BEEF-vdW predicts that Ti$_2$HfN$_4$ in Cmcm has an electronic DOS in a window of about ±0.4 eV centered on the Fermi energy of 0.089 states/eV per atom.
DFT-HSE06 gives a neutral H interstitial in Sc6ZnBi2 in P-62m (27-atom cell) an electronic DOS in a window of about ±0.4 eV centered on the Fermi energy of 0.757 states/eV per atom.
HISS gives a Mn dopant on an Ir site (Mn$_\text{Ir}$) (site 3 of 3) in NiIr$_4$Ca$_2$P$_3$ in P$\bar{4}$m2 (1 in 12) an electronic DOS in a window of about ±0.4 eV centered on the Fermi energy of 0.245 states/eV per atom, a spin polarisation in the vicinity of the Fermi level of -5.87 %, a net magnetic moment of the simulation cell (spin only) of 7.773 μB and a largest local magnetic moment (spin contribution) of 3.876 μB.
DFT-PBEsol predicts that a neutral Mg-on-Ru antisite in MgTaRu2 in Fm-3m (32-atom cell) has an electronic DOS in a window of about ±0.4 eV centered on the Fermi energy of 0.598 states/eV per atom.
DFT-r2SCAN gives the neutral Ti vacancy (V$_\text{Ti}$) (site 2 of 2) in Ti$_4$GeC$_2$P in P$\bar{6}$m2 (32-atom cell) an electronic DOS in a window of about ±0.4 eV centered on the Fermi energy of 0.418 states/eV per atom.
optPBE-vdW gives a Ru dopant on a Co site (Ru$_\text{Co}$) in CoMnGe in P6$_3$/mmc (1 in 12) an electronic DOS in a window of about ±0.4 eV centered on the Fermi energy of 0.783 states/eV per atom, a spin polarisation in the vicinity of the Fermi level of -10.59 %, a net magnetic moment of the simulation cell (spin only) of 34.66 μB and a largest local magnetic moment (spin contribution) of 2.515 μB.
DFT-HSE06 gives Y$_8$SiAs$_4$S$_3$ in R$\bar{3}$m an electronic DOS in a window of about ±0.4 eV centered on the Fermi energy of 0.197 states/eV per atom.
MS0 gives a W dopant on an In site (W$_\text{In}$) in φ-In$_2$Ag in I4/mcm (1 in 16) an electronic DOS in a window of about ±0.4 eV centered on the Fermi energy of 0.451 states/eV per atom.
DFT-HSE06 predicts that Ni$_6$Pd$_2$PtCa$_3$ in C2/m has an electronic DOS in a window of about ±0.4 eV centered on the Fermi energy of 0.304 states/eV per atom, a spin polarisation in the vicinity of the Fermi level of -28.44 % and a largest local magnetic moment (spin contribution) of 0.702 μB.
DFT-r2SCAN gives a neutral interstitial O atom (O$_\text{i}$) in Ru$_2$SrSiP in I4mm (25-atom cell) an electronic DOS in a window of about ±0.4 eV centered on the Fermi energy of 0.345 states/eV per atom.
DFT (LDA) predicts that a vanadium dopant on an Y site (site 2 of 2) in YSi$_3$ in I4/mmm (1 in 8) has an electronic DOS in a window of about ±0.4 eV centered on the Fermi energy of 0.443 states/eV per atom, a spin polarisation in the vicinity of the Fermi level of 0.81 % and a largest local magnetic moment (spin contribution) of 0.332 μB.
WC gives a P dopant on an O site (P$_\text{O}$) (site 3 of 8) in Ti$_3$NbO$_8$ in Cm (1 in 24) an electronic DOS in a window of about ±0.4 eV centered on the Fermi energy of 0.407 states/eV per atom.